Mg2ZnMoO6 [R3]
functional: DFT (r2SCAN)
remark: signs depend on the cell's orientation
electronic contribution to the Pockels coefficient r33: 0.27 pm/V
electronic contribution to the Pockels coefficient r13: -1.66 pm/V
electronic contribution to the Pockels coefficient r51: -1.95 pm/V
electronic contribution to the Pockels coefficient r11: 0.33 pm/V
electronic contribution to the Pockels coefficient r22: -0.69 pm/V
electronic contribution to the Pockels coefficient r41: 0.00 pm/V